Relaxed structures from a DFT study of OH2 on Se's site in free-standing monolayer 2H-WSe2

They can include metastable forms and reference structures, such as a clean host or a free molecule. Learned potentials proposed many of the starting structures, and made any amorphous part.

A slab (H2OSe71W36, charge -1, net moment 3 μB), relaxed in r2SCAN+rVV10:
110
Lattice="19.7951 0 0 -9.8975 17.143 0 0 0 19" pbc="T T F"
Se -0.039 1.885 7.58
Se -1.674 4.842 7.587
Se -8.224 16.146 7.606
Se 3.282 1.922 7.677
Se 6.593 1.909 7.714
Se 9.895 1.909 7.729
Se 13.195 1.908 7.711
Se 16.494 1.94 7.68
Se 1.655 4.763 7.66
Se 4.947 4.759 7.715
Se 8.245 4.762 7.73
Se 11.544 4.764 7.731
Se 14.834 4.777 7.706
Se -3.311 7.634 7.719
Se 0.003 7.642 7.698
Se 3.302 7.613 7.714
Se 6.598 7.613 7.73
Se 9.894 7.615 7.732
Se 13.19 7.624 7.726
Se -4.949 10.484 7.719
Se -1.651 10.492 7.712
Se 1.653 10.488 7.714
Se 4.949 10.471 7.725
Se 8.249 10.467 7.729
Se 11.549 10.468 7.724
Se -6.599 13.324 7.719
Se -3.297 13.339 7.716
Se 0.002 13.34 7.717
Se 3.302 13.336 7.722
Se 6.601 13.322 7.718
Se 9.906 13.309 7.713
Se 8.269 16.138 7.657
Se -4.951 16.194 7.706
Se -1.647 16.195 7.717
Se 1.653 16.198 7.722
Se 4.939 16.181 7.672
H 18.056 0.797 9.271
W 1.566 2.844 9.28
W -1.583 3.037 9.269
W -0.026 5.698 9.325
W -9.774 17.101 9.291
W -6.652 17.132 9.337
W 6.575 17.11 9.34
W 6.594 0.005 9.375
W 9.896 0 9.386
W 13.22 -0.001 9.376
W 4.932 2.853 9.366
W 8.235 2.856 9.39
W 11.554 2.854 9.389
W 14.839 2.879 9.36
W -3.275 5.701 9.359
W 3.282 5.694 9.365
W 6.588 5.707 9.391
W 9.894 5.712 9.397
W 13.2 5.721 9.387
W -4.954 8.586 9.386
W -1.649 8.586 9.369
W 1.653 8.579 9.37
W 4.942 8.566 9.388
W 8.248 8.567 9.397
W 11.543 8.571 9.395
W -3.3 11.436 9.383
W 0.001 11.435 9.38
W 3.3 11.429 9.385
W 6.598 11.422 9.389
W 9.904 11.417 9.388
W 13.198 11.423 9.388
W -8.248 14.315 9.366
W -4.952 14.292 9.374
W -1.647 14.292 9.381
W 1.649 14.292 9.383
W 4.958 14.303 9.377
W 8.265 14.273 9.367
O -0.016 1.857 10.444
Se 3.195 1.911 10.993
Se 6.569 1.902 11.044
Se 13.223 1.906 11.042
Se 16.581 1.945 10.978
Se 1.595 4.704 11.002
Se 4.922 4.746 11.039
Se 14.862 4.764 11.036
Se -3.292 7.612 11.026
Se 0.001 7.6 11.01
Se 3.281 7.597 11.037
Se -1.647 10.479 11.044
Se 1.648 10.476 11.044
Se -6.606 13.346 11.035
Se -3.303 13.345 11.044
Se 0.001 13.338 11.048
Se 3.307 13.342 11.043
Se 6.609 13.343 11.038
Se 9.909 13.337 11.039
Se -4.981 16.211 11.016
Se -1.657 16.196 11.046
Se 1.662 16.2 11.042
Se 8.302 16.205 11.014
Se 9.897 1.904 11.05
Se -1.612 4.775 11.066
Se 8.238 4.757 11.058
Se 11.554 4.76 11.054
Se 6.589 7.611 11.056
Se 9.896 7.615 11.062
Se 13.201 7.621 11.055
Se -4.943 10.485 11.055
Se 4.944 10.473 11.052
Se 8.249 10.477 11.056
Se 11.55 10.477 11.059
Se -8.249 16.221 11.068
Se 4.966 16.199 11.058
H 0.008 1.827 11.42

A slab (H2OSe71W36, charge -1, net moment 1 μB), relaxed in HSE06:
110
Lattice="19.7233 0 0 -9.8616 17.0809 0 0 0 19" pbc="T T F"
Se 3.368 1.853 7.773
Se 6.603 1.884 7.799
Se 9.859 1.885 7.792
Se 13.112 1.885 7.794
Se 16.365 1.883 7.779
Se -1.7 4.833 7.789
Se 8.187 4.75 7.81
Se 11.466 4.754 7.788
Se 14.747 4.76 7.796
Se -3.31 7.646 7.789
Se 0.006 7.576 7.849
Se 6.544 7.59 7.849
Se 9.824 7.609 7.813
Se 13.115 7.617 7.785
Se -1.623 10.435 7.811
Se -4.937 10.461 7.79
Se 8.197 10.456 7.845
Se 11.477 10.461 7.809
Se -6.567 13.287 7.796
Se -3.256 13.272 7.792
Se 0.034 13.269 7.82
Se -8.198 16.134 7.832
Se -4.887 16.104 7.796
Se -1.609 16.112 7.793
Se 1.67 16.114 7.816
Se 1.602 4.642 7.931
Se 4.896 4.735 7.856
Se 3.269 7.544 7.873
Se 1.664 10.417 7.852
Se 4.933 10.432 7.868
Se 3.318 13.279 7.851
Se 6.598 13.314 7.874
Se 9.845 13.315 7.854
Se 4.974 16.141 7.875
Se 8.287 16.199 7.901
Se -0.071 1.995 8.037
W 13.102 5.718 9.443
W 14.761 8.57 9.448
W 13.142 0.01 9.486
W 16.461 0.062 9.536
W 1.848 2.666 9.546
W 4.973 2.799 9.485
W 8.232 2.839 9.46
W 14.732 2.836 9.457
W 11.48 2.851 9.452
W 17.784 3.015 9.508
W -0.1 5.695 9.521
W 3.254 5.65 9.541
W 6.56 5.681 9.497
W 9.836 5.7 9.463
W 16.382 5.766 9.452
W 1.639 8.523 9.521
W 4.912 8.524 9.524
W 8.199 8.548 9.496
W -1.656 8.552 9.478
W 11.483 8.556 9.461
W -6.578 11.395 9.458
W -3.278 11.387 9.459
W 0.008 11.38 9.489
W 3.292 11.387 9.518
W 6.577 11.401 9.524
W 9.854 11.4 9.495
W -8.181 14.226 9.486
W -4.898 14.208 9.455
W -1.62 14.222 9.464
W 1.662 14.229 9.492
W 4.945 14.238 9.526
W 8.233 14.282 9.54
W -6.503 17.055 9.478
W -3.243 17.06 9.457
W 0.017 17.07 9.462
W 0.126 0.001 9.552
O 0.673 1.539 10.86
H -1.144 2.637 10.935
H -0.141 2.063 11.025
Se 6.631 1.869 11.129
Se 9.865 1.891 11.122
Se 13.1 1.915 11.132
Se 8.218 4.732 11.135
Se 11.481 4.754 11.113
Se 14.73 4.774 11.098
Se -3.34 7.642 11.125
Se 9.854 7.593 11.132
Se 13.124 7.607 11.112
Se -1.651 10.441 11.138
Se 11.509 10.444 11.131
Se -4.937 10.451 11.116
Se -6.538 13.269 11.13
Se -3.263 13.272 11.123
Se 0.008 13.281 11.142
Se -4.866 16.09 11.123
Se -1.615 16.116 11.125
Se 1.647 16.133 11.143
Se 3.461 1.806 11.227
Se 16.299 1.943 11.199
Se 1.558 4.63 11.155
Se 4.931 4.704 11.163
Se -1.777 4.87 11.174
Se -0.03 7.598 11.169
Se 3.267 7.556 11.19
Se 6.57 7.577 11.165
Se 1.638 10.433 11.168
Se 4.93 10.433 11.179
Se 8.223 10.441 11.166
Se 3.289 13.289 11.175
Se 6.591 13.306 11.191
Se 9.889 13.296 11.161
Se -8.11 16.074 11.172
Se 4.933 16.157 11.163
Se 8.284 16.22 11.196

A slab (H2OSe71W36, charge -2), relaxed in r2SCAN+rVV10:
110
Lattice="19.7951 0 0 -9.8975 17.143 0 0 0 19" pbc="T T F"
Se -0.062 1.943 7.472
Se 16.375 1.854 7.509
Se 6.598 1.896 7.635
Se 9.876 1.899 7.633
Se 13.147 1.889 7.605
Se -1.635 4.821 7.563
Se 11.529 4.775 7.627
Se 14.828 4.782 7.595
Se -3.296 7.638 7.641
Se 13.188 7.644 7.645
Se 1.636 16.167 7.64
Se 4.944 16.153 7.632
Se 3.273 1.951 7.735
Se 4.963 4.796 7.674
Se 8.241 4.777 7.66
Se 0.027 7.593 7.677
Se 3.3 7.614 7.69
Se 6.593 7.647 7.691
Se 9.886 7.644 7.668
Se -4.954 10.489 7.667
Se -1.642 10.467 7.67
Se 1.656 10.458 7.694
Se 4.952 10.482 7.704
Se 8.237 10.496 7.702
Se 11.536 10.499 7.686
Se -6.602 13.349 7.67
Se -3.306 13.332 7.672
Se -0.001 13.316 7.666
Se 3.304 13.317 7.684
Se 9.881 13.34 7.708
Se 6.617 13.352 7.692
Se -4.977 16.202 7.674
Se -1.662 16.178 7.655
Se 1.695 4.652 7.759
Se -8.308 16.219 7.768
Se 8.379 16.255 7.793
W 18.004 2.825 9.111
W 14.81 2.856 9.238
W 6.596 0.002 9.323
W 16.445 0.041 9.276
W 8.241 2.849 9.308
W 5.038 2.909 9.33
W 11.53 2.86 9.284
W -0.002 5.673 9.319
W 6.607 5.732 9.341
W 9.902 5.724 9.313
W 13.19 5.719 9.283
W 16.497 5.704 9.265
W -4.946 8.57 9.314
W -1.642 8.553 9.324
W 11.547 8.577 9.329
W -6.592 11.447 9.342
W -3.296 11.42 9.331
W -0.001 11.42 9.341
W -4.951 14.292 9.341
W -1.647 14.278 9.326
W 1.641 14.28 9.327
W 4.952 14.288 9.342
W -0.003 17.139 9.304
W 3.29 17.132 9.288
W 3.313 0.011 9.366
W 0.117 0.361 9.431
W 1.47 2.641 9.389
W 3.354 5.736 9.372
W 1.652 8.551 9.359
W 4.935 8.578 9.366
W 8.248 8.584 9.352
W 3.295 11.424 9.359
W 9.89 11.439 9.365
W 6.588 11.455 9.37
W 11.547 14.224 9.366
W 8.246 14.266 9.386
H -0.99 1.812 10.182
Se 13.188 1.91 10.932
Se 16.451 1.927 10.906
Se -1.66 4.652 10.898
Se 14.843 4.75 10.922
Se 3.382 1.946 10.993
Se 6.625 1.898 11.001
Se 9.901 1.906 10.961
Se 1.641 4.655 10.973
Se 4.989 4.775 11.021
Se 8.267 4.759 10.981
Se 11.557 4.757 10.956
Se -3.298 7.579 10.964
Se -0.011 7.567 10.996
Se 3.292 7.619 11.047
Se 6.606 7.628 11.017
Se 9.907 7.616 10.995
Se 13.204 7.605 10.971
Se -4.944 10.464 10.991
Se -1.652 10.454 10.995
Se 1.638 10.466 11.015
Se 4.943 10.484 11.029
Se 8.243 10.481 11.026
Se 11.557 10.473 11.006
Se -6.578 13.334 11.029
Se -3.294 13.33 10.993
Se -0.003 13.332 10.997
Se 3.29 13.345 11.003
Se 9.895 13.331 11.043
Se 6.583 13.362 11.047
Se -8.243 16.172 11.016
Se -4.94 16.2 11.01
Se -1.644 16.191 10.978
Se 1.65 16.2 10.97
Se 4.947 16.218 10.971
Se 8.301 16.322 10.967
O 0.704 1.642 11.142
H -0.038 2.124 11.528

A slab (H2OSe71W36, charge -2), relaxed in r2SCAN+rVV10:
110
Lattice="19.7951 0 0 -9.8975 17.143 0 0 0 19" pbc="T T F"
Se 3.333 1.887 7.812
Se 6.61 1.894 7.81
Se 9.888 1.891 7.804
Se 13.156 1.891 7.805
Se 16.407 1.858 7.764
Se 8.227 4.766 7.829
Se 11.527 4.768 7.801
Se 14.833 4.771 7.829
Se -1.652 4.864 7.765
Se 9.873 7.634 7.834
Se 13.183 7.635 7.8
Se -3.306 7.664 7.804
Se -4.941 10.494 7.804
Se -1.622 10.47 7.83
Se 11.534 10.493 7.829
Se -6.582 13.331 7.809
Se -3.269 13.32 7.803
Se 0.029 13.318 7.836
Se -8.217 16.173 7.814
Se -4.918 16.174 7.814
Se -1.622 16.173 7.804
Se 1.67 16.171 7.83
Se 1.633 4.682 7.92
Se 4.929 4.756 7.864
Se 0.018 7.598 7.874
Se 3.295 7.582 7.885
Se 6.58 7.62 7.859
Se 1.675 10.456 7.863
Se 4.96 10.471 7.881
Se 8.239 10.492 7.858
Se 3.33 13.323 7.863
Se 6.629 13.356 7.884
Se 9.893 13.355 7.863
Se 4.978 16.188 7.875
Se 8.31 16.246 7.919
Se -0.133 1.986 8.066
W 13.189 0.005 9.499
W 16.495 0.051 9.542
W 4.976 2.82 9.5
W 8.252 2.841 9.476
W 14.802 2.805 9.474
W 11.514 2.863 9.469
W 17.758 3.081 9.513
W -0.044 5.695 9.541
W 6.59 5.709 9.513
W 9.894 5.713 9.48
W 13.162 5.736 9.463
W -3.276 5.782 9.473
W -1.657 8.576 9.498
W 1.656 8.56 9.538
W 4.948 8.556 9.54
W 8.233 8.581 9.513
W 11.547 8.577 9.48
W 14.826 8.598 9.468
W -6.582 11.435 9.476
W -3.284 11.429 9.477
W 0.018 11.42 9.506
W 3.309 11.424 9.534
W 6.612 11.438 9.54
W 9.899 11.44 9.512
W -8.202 14.282 9.499
W -4.914 14.259 9.471
W -1.636 14.279 9.479
W 1.668 14.276 9.506
W 4.962 14.287 9.538
W -6.561 17.124 9.488
W -3.258 17.127 9.471
W 0.009 17.131 9.477
W 1.768 2.731 9.552
W 3.284 5.677 9.552
W 8.274 14.318 9.551
W -9.733 17.108 9.551
O 0.616 1.548 10.854
H -1.216 2.616 10.886
H -0.239 2.044 10.953
Se 6.636 1.878 11.148
Se 9.893 1.895 11.141
Se 8.255 4.747 11.149
Se 11.54 4.766 11.137
Se 14.815 4.781 11.105
Se 9.901 7.618 11.148
Se 13.191 7.625 11.136
Se -4.942 10.487 11.14
Se 11.564 10.479 11.148
Se -6.556 13.317 11.148
Se -3.277 13.322 11.145
Se -4.9 16.163 11.132
Se -1.627 16.178 11.145
Se 3.416 1.841 11.21
Se 13.145 1.917 11.151
Se 16.343 1.909 11.236
Se 1.599 4.661 11.187
Se 4.96 4.727 11.182
Se -1.73 4.896 11.234
Se -0.015 7.619 11.183
Se 3.294 7.59 11.208
Se 6.604 7.605 11.188
Se -3.335 7.66 11.151
Se -1.649 10.478 11.157
Se 1.652 10.473 11.19
Se 4.956 10.473 11.198
Se 8.264 10.48 11.187
Se 0.005 13.332 11.158
Se 3.304 13.335 11.191
Se 9.934 13.343 11.182
Se 6.622 13.354 11.207
Se -8.136 16.123 11.208
Se 1.65 16.19 11.157
Se 4.942 16.205 11.182
Se 8.311 16.284 11.188

A slab (H2OSe71W36, charge -2), relaxed in r2SCAN+rVV10:
110
Lattice="19.7951 0 0 -9.8975 17.143 0 0 0 19" pbc="T T F"
Se 16.382 1.829 7.507
Se -1.643 4.897 7.506
Se 3.323 1.891 7.638
Se 6.6 1.896 7.633
Se 9.88 1.89 7.617
Se 13.141 1.883 7.594
Se 8.227 4.763 7.644
Se 11.524 4.764 7.605
Se 14.833 4.768 7.613
Se 9.874 7.631 7.644
Se 13.182 7.635 7.604
Se -3.31 7.677 7.592
Se -4.947 10.498 7.616
Se -1.628 10.48 7.634
Se 11.535 10.492 7.643
Se -6.591 13.334 7.632
Se -3.28 13.325 7.62
Se 0.018 13.322 7.646
Se -8.226 16.175 7.638
Se -4.928 16.177 7.636
Se -1.633 16.177 7.621
Se 1.657 16.169 7.635
Se 1.645 4.683 7.712
Se 4.933 4.754 7.674
Se 0.02 7.616 7.66
Se 3.298 7.586 7.686
Se 6.582 7.617 7.668
Se 1.671 10.464 7.666
Se 4.957 10.47 7.686
Se 8.24 10.488 7.668
Se 3.32 13.32 7.666
Se 6.625 13.349 7.687
Se 9.895 13.349 7.674
Se 4.961 16.173 7.661
Se 8.313 16.231 7.712
Se -0.115 1.97 7.837
W 14.804 2.791 9.245
W 17.757 3.081 9.198
W -3.264 5.784 9.244
W 13.187 0.004 9.292
W 16.489 0.039 9.312
W 4.966 2.827 9.32
W 8.249 2.841 9.293
W 11.519 2.859 9.273
W -0.04 5.701 9.311
W 6.589 5.709 9.326
W 9.897 5.71 9.291
W 13.168 5.73 9.258
W -1.66 8.577 9.291
W 1.653 8.565 9.335
W 4.948 8.556 9.345
W 8.233 8.578 9.324
W 11.549 8.572 9.29
W 14.829 8.593 9.272
W -6.585 11.433 9.293
W -3.289 11.43 9.288
W 0.014 11.423 9.312
W 3.305 11.424 9.338
W 6.61 11.434 9.345
W 9.897 11.437 9.325
W -8.215 14.284 9.319
W -4.921 14.263 9.292
W -1.644 14.282 9.294
W 1.661 14.275 9.313
W 4.955 14.284 9.336
W -6.569 17.125 9.31
W -3.267 17.128 9.293
W 0.003 17.132 9.289
W 1.742 2.745 9.362
W 3.286 5.681 9.353
W 8.269 14.31 9.353
W -9.756 17.117 9.361
H -1.069 2.525 10.389
O 0.48 1.625 10.665
Se 13.166 1.915 10.945
Se 11.552 4.762 10.939
Se 14.838 4.766 10.878
Se -3.325 7.64 10.944
Se 13.198 7.613 10.939
Se 3.397 1.852 11.024
Se 6.631 1.882 10.967
Se 9.9 1.896 10.952
Se 16.411 1.919 10.975
Se 1.589 4.682 10.979
Se 4.954 4.737 10.995
Se 8.258 4.749 10.962
Se -1.706 4.829 10.974
Se -0.021 7.611 10.97
Se 3.288 7.594 11.008
Se 6.602 7.607 10.997
Se 9.903 7.614 10.958
Se -4.941 10.477 10.95
Se -1.651 10.471 10.96
Se 1.647 10.472 10.994
Se 4.952 10.473 11.003
Se 8.259 10.477 10.997
Se 11.562 10.472 10.962
Se -6.564 13.315 10.966
Se -3.281 13.32 10.961
Se 0.001 13.331 10.967
Se 3.301 13.336 10.994
Se 9.921 13.338 10.995
Se 6.614 13.352 11.008
Se -8.155 16.13 11.023
Se -4.908 16.165 10.956
Se -1.63 16.18 10.962
Se 1.653 16.192 10.961
Se 4.946 16.211 10.971
Se 8.287 16.279 10.979
H 0.907 1.379 11.494

A slab (H2OSe71W36, charge -2, net moment 2 μB), relaxed in r2SCAN+rVV10:
110
Lattice="19.7951 0 0 -9.8975 17.143 0 0 0 19" pbc="T T F"
Se 3.371 1.849 7.769
Se 6.62 1.887 7.796
Se 9.885 1.893 7.788
Se 13.143 1.899 7.793
Se 16.391 1.905 7.769
Se 8.21 4.77 7.812
Se 11.502 4.777 7.789
Se 14.796 4.79 7.799
Se -1.702 4.852 7.769
Se 9.856 7.643 7.817
Se 13.161 7.65 7.789
Se -3.321 7.668 7.793
Se -4.945 10.492 7.789
Se -1.623 10.464 7.814
Se 11.521 10.504 7.812
Se -6.572 13.322 7.796
Se -3.257 13.312 7.788
Se 0.039 13.31 7.818
Se -8.164 16.155 7.769
Se -4.891 16.156 7.795
Se -1.611 16.164 7.788
Se 1.672 16.172 7.814
Se 1.596 4.644 7.928
Se 4.906 4.746 7.859
Se 0.007 7.595 7.854
Se 3.279 7.566 7.877
Se 6.565 7.62 7.852
Se 1.673 10.45 7.853
Se 4.954 10.473 7.871
Se 8.23 10.504 7.852
Se 3.333 13.325 7.853
Se 6.634 13.377 7.877
Se 9.89 13.378 7.859
Se 4.972 16.195 7.854
Se 8.323 16.295 7.928
Se -0.113 1.969 8.072
W 13.142 5.745 9.448
W 13.187 0.006 9.484
W 16.45 0.096 9.527
W 1.841 2.662 9.542
W 4.98 2.798 9.486
W 8.254 2.849 9.461
W 11.505 2.866 9.453
W 14.766 2.856 9.46
W 17.786 3.063 9.507
W -0.106 5.704 9.527
W 3.253 5.659 9.544
W 6.575 5.702 9.501
W 9.866 5.723 9.467
W -3.339 5.783 9.46
W -1.66 8.575 9.485
W 1.645 8.551 9.527
W 4.929 8.555 9.53
W 8.224 8.585 9.502
W 11.524 8.593 9.467
W 14.818 8.602 9.454
W -6.588 11.427 9.461
W -3.283 11.423 9.462
W 0.015 11.416 9.493
W 3.304 11.425 9.522
W 6.602 11.453 9.53
W 9.897 11.454 9.501
W -8.181 14.287 9.486
W -4.899 14.251 9.456
W -1.621 14.268 9.464
W 1.667 14.279 9.493
W 4.963 14.3 9.526
W 8.272 14.352 9.544
W -9.632 17.074 9.542
W -6.524 17.1 9.478
W -3.245 17.116 9.456
W 0.012 17.131 9.462
O 0.668 1.518 10.844
H -0.197 2.017 10.927
H -1.166 2.577 10.877
Se 6.648 1.87 11.133
Se 9.89 1.897 11.126
Se 13.13 1.925 11.134
Se 8.24 4.749 11.139
Se 11.516 4.774 11.119
Se 14.777 4.801 11.106
Se 9.886 7.625 11.139
Se 13.17 7.639 11.119
Se -3.35 7.665 11.134
Se -4.946 10.485 11.126
Se -1.651 10.473 11.145
Se 11.554 10.489 11.14
Se -6.544 13.306 11.133
Se -3.264 13.314 11.131
Se 0.013 13.325 11.147
Se -4.869 16.144 11.124
Se -1.616 16.169 11.13
Se 1.651 16.192 11.144
Se 3.463 1.804 11.231
Se 16.325 1.955 11.207
Se 1.552 4.622 11.16
Se 4.939 4.714 11.166
Se -1.779 4.884 11.207
Se -0.028 7.616 11.176
Se 3.276 7.575 11.197
Se 6.59 7.605 11.173
Se 1.647 10.467 11.177
Se 4.95 10.475 11.188
Se 8.256 10.49 11.173
Se 3.305 13.339 11.177
Se 6.624 13.375 11.197
Se 9.934 13.365 11.166
Se -8.079 16.099 11.231
Se 4.936 16.215 11.176
Se 8.319 16.345 11.16

A slab (H2OSe71W36), relaxed in r2SCAN+rVV10:
110
Lattice="19.7951 0 0 -9.8975 17.143 0 0 0 19" pbc="T T F"
Se 0.002 1.904 6.49
Se 3.298 1.92 6.7
Se 16.5 1.919 6.698
Se -1.659 4.753 6.698
Se 1.662 4.753 6.7
Se 4.957 4.766 6.746
Se 14.841 4.766 6.744
Se 0.002 7.623 6.73
Se 9.899 13.325 6.745
Se -8.26 16.186 6.7
Se -4.944 16.189 6.731
Se 4.947 16.188 6.729
Se 8.263 16.185 6.699
Se 6.597 1.91 6.752
Se 9.898 1.909 6.765
Se 13.2 1.909 6.75
Se 8.251 4.763 6.769
Se 11.546 4.764 6.768
Se -3.301 7.615 6.751
Se 3.303 7.614 6.752
Se 6.602 7.62 6.77
Se 9.899 7.619 6.775
Se 13.196 7.62 6.768
Se -4.951 10.474 6.765
Se -1.65 10.476 6.757
Se 1.653 10.476 6.757
Se 4.954 10.474 6.765
Se 8.25 10.474 6.769
Se 11.548 10.474 6.769
Se -6.602 13.334 6.752
Se -3.3 13.332 6.757
Se 0.001 13.333 6.758
Se 3.302 13.332 6.756
Se 6.605 13.333 6.751
Se -1.648 16.193 6.757
Se 1.65 16.193 6.756
W 0.001 0.116 8.297
W -1.548 2.799 8.295
W 1.55 2.799 8.297
W 3.279 0.013 8.365
W 6.587 0.003 8.411
W 9.899 0.002 8.424
W 13.211 0.003 8.41
W 16.518 0.013 8.364
W 4.925 2.86 8.4
W 8.241 2.856 8.428
W 11.557 2.856 8.427
W 14.873 2.859 8.398
W -3.287 5.691 8.398
W 0.001 5.69 8.364
W 3.29 5.691 8.4
W 6.594 5.711 8.429
W 9.899 5.713 8.437
W 13.204 5.711 8.427
W -4.942 8.565 8.427
W -1.645 8.559 8.411
W 1.647 8.559 8.411
W 4.945 8.565 8.428
W 8.248 8.572 8.438
W 11.55 8.572 8.437
W -6.6 11.437 8.428
W -3.299 11.428 8.424
W 0.001 11.425 8.421
W 3.302 11.428 8.424
W 6.603 11.436 8.428
W 9.899 11.436 8.428
W -8.261 14.307 8.399
W -4.957 14.296 8.411
W -1.651 14.287 8.421
W 1.654 14.287 8.421
W 4.959 14.295 8.41
W 8.264 14.307 8.399
O 0.001 1.905 9.327
Se 3.198 1.913 10.021
Se 16.599 1.912 10.019
Se -1.604 4.67 10.019
Se 1.606 4.67 10.02
Se -8.305 16.275 10.02
Se 8.306 16.275 10.019
Se 6.566 1.905 10.078
Se 9.899 1.904 10.09
Se 13.232 1.905 10.076
Se 4.926 4.748 10.077
Se 14.872 4.748 10.075
Se 8.242 4.757 10.097
Se 11.557 4.757 10.096
Se -3.281 7.59 10.076
Se 0.001 7.577 10.06
Se 3.284 7.59 10.077
Se 6.591 7.615 10.097
Se 9.899 7.619 10.103
Se 13.207 7.614 10.096
Se -4.947 10.476 10.09
Se -1.647 10.463 10.082
Se 1.65 10.464 10.082
Se 4.949 10.477 10.091
Se 8.249 10.486 10.097
Se 11.549 10.486 10.096
Se -3.308 13.341 10.082
Se 0.002 13.333 10.085
Se 3.311 13.341 10.082
Se -6.614 13.362 10.077
Se 6.617 13.363 10.077
Se 9.899 13.362 10.077
Se -4.984 16.212 10.06
Se -1.66 16.196 10.082
Se 1.663 16.196 10.081
Se 4.987 16.212 10.059
H -0.044 1.887 11.766
H -0.061 1.858 12.51

A slab (H2OSe71W36), relaxed in HSE06:
110
Lattice="19.7233 0 0 -9.8616 17.0809 0 0 0 19" pbc="T T F"
Se 0 1.898 6.366
Se 3.283 1.912 6.566
Se 6.571 1.903 6.616
Se 9.861 1.902 6.629
Se 13.151 1.902 6.616
Se 16.439 1.912 6.567
Se -1.655 4.734 6.567
Se 1.654 4.734 6.566
Se 4.938 4.749 6.609
Se 8.22 4.746 6.633
Se 11.503 4.746 6.633
Se 14.785 4.748 6.609
Se -3.291 7.586 6.616
Se 0 7.595 6.596
Se 3.29 7.586 6.616
Se 6.576 7.592 6.633
Se 9.861 7.591 6.639
Se 13.146 7.592 6.633
Se -4.935 10.436 6.629
Se -1.646 10.437 6.622
Se 1.645 10.438 6.622
Se 4.934 10.436 6.629
Se 8.218 10.436 6.633
Se 11.504 10.436 6.633
Se -6.581 13.285 6.616
Se -3.289 13.283 6.622
Se 0 13.285 6.624
Se 3.288 13.283 6.622
Se 6.58 13.285 6.616
Se 9.861 13.277 6.609
Se -8.233 16.127 6.566
Se -4.928 16.13 6.595
Se -1.643 16.134 6.622
Se 1.643 16.134 6.622
Se 4.927 16.13 6.596
Se 8.232 16.128 6.567
W 3.267 0.011 8.228
W 16.456 0.011 8.229
W 0 0.114 8.163
W -1.545 2.789 8.163
W 1.544 2.789 8.163
W 0 5.67 8.228
W 6.561 0.003 8.272
W 9.861 0.002 8.285
W 13.161 0.003 8.273
W 4.906 2.85 8.261
W 8.21 2.846 8.288
W 11.513 2.846 8.289
W 14.817 2.85 8.261
W 3.277 5.67 8.261
W 6.568 5.69 8.288
W 9.861 5.692 8.298
W 13.154 5.69 8.289
W 16.445 5.67 8.261
W -4.926 8.534 8.289
W -1.64 8.527 8.272
W 1.639 8.527 8.272
W 4.926 8.534 8.288
W 8.217 8.541 8.298
W 11.506 8.541 8.298
W -6.578 11.394 8.288
W -3.289 11.386 8.285
W 0 11.384 8.283
W 3.288 11.386 8.285
W 6.577 11.394 8.289
W 9.861 11.394 8.289
W -4.94 14.243 8.272
W -1.647 14.235 8.283
W 1.646 14.235 8.283
W 4.94 14.243 8.273
W 8.233 14.254 8.261
W 11.49 14.253 8.261
O 0 1.898 9.19
Se 3.19 1.905 9.88
Se 6.541 1.898 9.934
Se 9.861 1.897 9.948
Se 13.181 1.898 9.935
Se 16.533 1.905 9.88
Se -1.602 4.656 9.88
Se 1.601 4.656 9.88
Se 4.908 4.731 9.934
Se 14.815 4.731 9.935
Se -3.272 7.563 9.935
Se 0 7.55 9.919
Se 3.271 7.562 9.934
Se -4.931 10.438 9.948
Se -1.643 10.426 9.94
Se 1.642 10.425 9.94
Se 4.93 10.438 9.948
Se -6.592 13.313 9.934
Se -3.298 13.292 9.94
Se 0 13.285 9.943
Se 3.297 13.292 9.94
Se 6.591 13.313 9.935
Se 9.861 13.311 9.935
Se -1.656 16.137 9.94
Se 1.655 16.137 9.94
Se -8.273 16.212 9.88
Se -4.967 16.152 9.918
Se 4.966 16.152 9.919
Se 8.273 16.212 9.88
Se 8.21 4.74 9.953
Se 11.513 4.74 9.954
Se 6.566 7.587 9.953
Se 9.861 7.591 9.96
Se 13.156 7.587 9.954
Se 8.218 10.447 9.953
Se 11.505 10.447 9.953
H 0.027 1.885 11.889
H -0.002 1.865 12.634
